DFT results

* CdZnTe2 (R3m), -2.4% biaxial strain in the (0001) plane: revTPSS electron effective mass m* 0.08 mₑ
* Pb₃HfTi₂O₉ (Cmmm, #65): PBEsol electron effective mass m* 0.72 mₑ
* 3R-WS₂, -3.6% biaxial strain parallel to (0001), zero out-of-plane strain: vdW-DF-C09 electron effective mass m* 0.41 mₑ
* scheelite-type NaO₄I (I4₁/a, #88), +3% biaxial strain parallel to (001), zero out-of-plane strain: LDA electron effective mass m* 0.54 mₑ
* α-PbO: r²SCAN+SOC electron effective mass m* 0.33 mₑ
* wurtzite CdTe: PBEsol electron effective mass m* 0.06 mₑ; vs experiment: CdTe (F-43m): electron mass = 0.11 m_e (298 K)
* TiHfC₂ (P6₃mc, #186): PBE electron effective mass m* 0.38 mₑ
* WTeMo₂O₁₂ (P4, #75), (100) biaxial strain, ε = -2.25%: PBEsol (remark: doubtful) electron effective mass m* 0.22 mₑ
* MgZnSi2N4 (Pc), at 5 GPa: PBEsol electron effective mass m* 0.36 mₑ
* Al8As7Sb (Pm), +2.4% uniaxial strain along [010]: r2SCAN electron effective mass m* 0.31 mₑ
* YSc₄InN₆ (Cm, #8), -4.5% axial strain along [010] at fixed cross-section: LDA electron effective mass m* 0.24 mₑ
* GaAlN₂ (P3m1, #156), (0001) biaxial strain, ε = +1.2%: PBE electron effective mass m* 0.22 mₑ
* argutite (GeO₂): PBEsol electron effective mass m* 0.23 mₑ
* GaScSi₂O₇ (C2, #5): PBEsol electron effective mass m* 0.60 mₑ
* Sn3Ge3N8 (R3): vdW-DF-cx electron effective mass m* 0.14 mₑ
* In₂GaAlO₆ (R3, #146), +3% axial strain along [0001] at fixed cross-section: PBE electron effective mass m* 0.20 mₑ
* Cs2Au2Br5I (Fmm2): PBE+D3 (remark: doubtful: the gap is so narrow that the bands may be inverted) electron effective mass m* 0.15 mₑ
* chalcopyrite AgGaTe₂: r2SCAN electron effective mass m* 0.08 mₑ
* HfZrSe4 (P21/m), -3% uniaxial strain along [100]: optB88-vdW electron effective mass m* 0.39 mₑ
* GeSiO₄ (Pmn2₁, #31): PBE electron effective mass m* 0.36 mₑ
* GaAlO₃ (Cm, #8): WC electron effective mass m* 0.31 mₑ
* InGaSSe, sheet, +1% biaxial strain in its plane: r2SCAN electron effective mass m* 0.22 mₑ
* K₂SnGeCl₆ (Pm, #6), (100) biaxial strain, ε = -0.75%: PBEsol electron effective mass m* 1.21 mₑ
* Th₂N₂BrCl (P2₁/m, #11), (001) biaxial strain, ε = +1.5%: r2SCAN electron effective mass m* 0.75 mₑ
* Ba4HfSnO8 (C2/m): LDA electron effective mass m* 0.49 mₑ
* Hf₃SnO₈ (Pmm2, #25), -2% uniaxial deformation along [100]: PBE electron effective mass m* 0.46 mₑ
* LaScB₂O₆ (R3̄, #148): PBEsol (remark: doubtful) electron effective mass m* 2.90 mₑ
* M'-LuTaO₄ (P2/c, #13): r2SCAN electron effective mass m* 1.99 mₑ
* Ge₃Si₃N₈ (Pm, #6), (100) biaxial strain, ε = -0.5%: LDA (remark: doubtful) electron effective mass m* 0.48 mₑ
* Sn₂SeTe, freestanding sheet, isotropic in-plane strain of +2%: PBE (remark: doubtful) electron effective mass m* 0.10 mₑ
* β-tridymite SiO₂ (P6₃/mmc, #194): LAK electron effective mass m* 0.61 mₑ; vs experiment: SiO2 (amorphous): electron mass = 0.5 m_e (film, tunnelling effective mass, thermally grown thin oxide, Fowler-Nordheim tunnelling)
* Pb₂ZrTiO₆ (P4/mmm, #123): revTPSS (remark: doubtful) electron effective mass m* 0.72 mₑ